At the r2SCAN+rVV10 level, the reaction MoCl5 → MoCl5* (in which the surface's Si-Si bond parts) on hydrogen-terminated silicon (110) surface with one H atom on each topmost Si (1.25 nm² periodic slab model) (remark: this method missed its lab check on barriers) shows an activation energy from the adsorbed state of 0.55 eV and a TS energy relative to separated reactants of 0.06 eV. According to transition-state theory on rev-vdW-DF2//r2SCAN+rVV10, bis(ethylcyclopentadienyl)ruthenium adsorbed on a full inhibitor layer of (dimethylamino)trimethylsilane (bound by SiMe3(NMe2) → SiC5H14N* + ½ H2; 1.9 per nm²), less one molecule per cell, on bare Cu(110) surface (10 Pa gas pressure, 1.08 nm² cell) (remark: not checked against measurements; with estimated vibrations) has a log10(equilibrium coverage) of the molecularly adsorbed species at 250 °C, as a fraction of sites and with reactions neglected of -2.4. According to transition-state theory on r2SCAN+rVV10, the reaction MoO2Cl2 → MoO2Cl* + Cl* at a full inhibitor layer of octylphosphonic acid (bound by OctPO3H2 → PC8H18O3* + ½ H2; 5.9 per nm²) on bare Mo(110) surface (10 Pa gas pressure, 1.54 nm² cell) (remark: not checked against measurements; from a constrained structure, not a true saddle; its electronic state is in doubt; the final products' energy is unknown; the inhibitors move aside, over an unknown barrier; the top may be a constrained point on the way into the layer; with estimated vibrations) has a log10 of net reaction events per site per second at 250 °C, disregarding competing reactions of -57.4, a log10 of net reaction events per site per second at 400 °C, disregarding competing reactions of -44.8 and a log10 of net reaction events per site per second at 550 °C, disregarding competing reactions of -36.7. At the transition-state theory on optB88-vdW//r2SCAN+rVV10 level, the reaction HfCp(NMe2)3 → Hf(C5H5)(NMe2)2* + NMe2* (HfCp(NMe2)3 = (cyclopentadienyl)tris(dimethylamido)hafnium) at a full inhibitor layer of 1-octanethiol (bound by OctSH → C8H17S* + ½ H2; 6.1 per nm²) on bare W(110) surface (10 Pa gas pressure, 1.48 nm² cell) (remark: not checked against measurements; a structure isn't fully relaxed; a surface atom is drawn up, over an unknown barrier; from a constrained structure, not a true saddle; with estimated vibrations) shows a log10 of the first-order rate constant for reaction of the adsorbed species, in s⁻¹, at 250 °C of -97.4.